Simulation summary

the gas-phase abstraction RhCl3 + CH3 → RhCl2 + CH3Cl by transition-state theory with Eckart tunneling on PW6B95-D3(BJ)//ωB97X-D3(BJ) (remark: not checked against measurements; in ωB97M-V at 300 °C it's limited by collisions, so only an upper bound; a ground state's spin is unsure; needs a change of spin, so may be far slower; overstated, as the saddle lies below the reactants) → log10 of the rate constant in cm³ molecule⁻¹ s⁻¹ (100 °C, doublet path, high-pressure limit) -9.2, log10 of the rate constant in cm³ molecule⁻¹ s⁻¹ (200 °C, doublet path, high-pressure limit) -9.2, log10 of the rate constant in cm³ molecule⁻¹ s⁻¹ (300 °C, doublet path, high-pressure limit) -9.1, log10 of the rate constant in cm³ molecule⁻¹ s⁻¹ (400 °C, doublet path, high-pressure limit) -9.1
gas-phase ligand exchange WH2Cp2 + Al(CH3)3 → WH2(CH3)Cp + Al(CH3)2Cp by transition-state theory with Eckart tunneling on r²SCAN-D4//ωB97X-D3(BJ) (remark: not checked against measurements; part of the path wasn't followed, so the barrier may be higher) → log10 of the rate constant in cm³ molecule⁻¹ s⁻¹ (100 °C, high-pressure limit) -37.0, log10 of the rate constant in cm³ molecule⁻¹ s⁻¹ (200 °C, high-pressure limit) -32.2, log10 of the rate constant in cm³ molecule⁻¹ s⁻¹ (300 °C, high-pressure limit) -29.4, log10 of the rate constant in cm³ molecule⁻¹ s⁻¹ (400 °C, high-pressure limit) -27.4
the gas-phase silylation Ni(acac)2 + Si2H6 → Ni(SiH3)(acac) + SiH3OC(CH3)(CHC(CH3)(O)), acac: acetylacetonate by transition-state theory with Eckart tunneling on r²SCAN-D4//ωB97X-D3(BJ) (remark: not checked against measurements; a ground state's spin is unsure) → log10 of the rate constant in cm³ molecule⁻¹ s⁻¹ (100 °C, high-pressure limit) -26.8, log10 of the rate constant in cm³ molecule⁻¹ s⁻¹ (200 °C, high-pressure limit) -24.4, log10 of the rate constant in cm³ molecule⁻¹ s⁻¹ (300 °C, high-pressure limit) -22.9, log10 of the rate constant in cm³ molecule⁻¹ s⁻¹ (400 °C, high-pressure limit) -21.8
the gas-phase ligand exchange MoHCp(CO)3 + AlH3 → MoH2(CO)3 + AlH2Cp by transition-state theory with Eckart tunneling on r²SCAN-D4//ωB97X-D3(BJ) (remark: not checked against measurements; in ωB97M-V at 300 °C it's limited by the products' separation, so only an upper bound; a species has a lower, rearranged form) → log10 of the rate constant in cm³ molecule⁻¹ s⁻¹ (100 °C, high-pressure limit) -38.9, log10 of the rate constant in cm³ molecule⁻¹ s⁻¹ (200 °C, high-pressure limit) -32.1, log10 of the rate constant in cm³ molecule⁻¹ s⁻¹ (300 °C, high-pressure limit) -27.6, log10 of the rate constant in cm³ molecule⁻¹ s⁻¹ (400 °C, high-pressure limit) -24.5